{"compound": "SrBaSi", "space_group": "Pnma, orthorhombic", "system": "(101) slab, Ba-terminated, with Si beneath, from the bulk band edges", "method": "HSE06", "ionization potential [eV]": 2.35}
{"compound": "Cu3TmBa2O6", "space_group": "P4/mmm, tetragonal", "system": "(103) slab, O-terminated, with O and O beneath", "method": "r2SCAN", "outer atoms move out from slab middle (O) [Å]": -0.54}